Calculated properties

According to PBEsol, a (110) slab of tetragonal copper indium telluride (I$\bar{4}$2d) (6.7 Å film) has an electron affinity of 4.4 eV.

According to PBE, a (110) slab of ZB gallium(III) arsenide (4.1 Å film) has an electron affinity of 3.7 eV. Experiment gives it an electron affinity of 4.07 eV (single crystal, (110) face, photoelectric threshold minus gap).

According to r²SCAN, a (100) slab of orthorhombic barium hydride (13.3 Å film) has an electron affinity of 1.7 eV.

According to PBE, a neutral Se-on-Ge antisite (site 1 of 2) in a sheet of GeAsSe (24-atom cell) (remark: doubtful) has an electron affinity of 4.2 eV.

According to PBEsol, a (100) slab of tetragonal Cu$_2$GaBS$_4$ (I$\bar{4}$) (12.7 Å film) has an electron affinity of 4.3 eV.

According to PBE+D3, a (010) slab of monoclinic GeSiO$_4$ (Pc) (5.1 Å film) has an electron affinity of 4.2 eV.

According to PBE+D3(BJ), a sheet of Zn2PBr (P3m1) (2 layers) (remark: doubtful) has an electron affinity of 3.9 eV.

According to r²SCAN+D3(BJ), a sheet of alpha-HgI2 (P42/nmc) (5 layers) has an electron affinity of 4.7 eV.